DFT results

| Formula | Symmetry | Case | Functional | Remark | Result |
|---|---|---|---|---|---|
| GeHf$_2$N | P6$_3$/mmc, hexagonal | on the lattice of Ti2GeN | r2SCAN+rVV10 | - | N(E) within ~0.2 eV of E$_F$ 0.275 states/eV per atom |
| Bi$_3$O$_2$S$_3$ | I4/mmm, tetragonal | +1.5% uniaxial strain along [100] | rMS-RPBEl | - | calculated E$_g$^dir 0.327 eV |
| beryllium zinc selenide BeZnSe$_2$ | P-4m2, tetragonal | - | DFT-HSE06 | - | calculated VBM–CBM gap 3.52 eV |
| intermetallic Ru$_2$CuAl$_3$ | P3m1, trigonal | on the lattice of Ag2CuAl3 | DFT-r2SCAN | - | ρ$_{ab}$ (phonon-limited, 300 K) 72.05 μΩ·cm; phonon-limited electrical resistivity ρ$_c$ at room temperature 447.1 μΩ·cm; λ 1.102; mean free path of electrons at room temperature 2.348 nm |
| GaInPSb | Cc, monoclinic | - | SCAN | doubtful: it includes the strain energy of another functional's geometry | enthalpy of mixing ΔH$_{mix}$ from the I-42d end members In$_2$PSb and Ga$_2$PSb 8.443 meV atom⁻¹ |
| intermetallic TaVPt$_2$Al$_2$ | P-4m2, tetragonal | - | HSEsol+SOC | - | calculated E$_g$^dir 0.618 eV; m$_h$* (harmonic average over directions) 0.236 m0 |
| F$_2$Se$_2$Sr$_2$Zn | P-4m2, tetragonal | on the lattice of Sr2ZnTe2F2 | DFT-r2SCAN | without LO-TO splitting | top zone-centre optical mode 266 1/cm |
| Hf2N2Te | Immm | - | MACE-MPA-0+D3(BJ) (machine-learned potential) | without LO-TO splitting | top zone-centre optical mode 581 1/cm |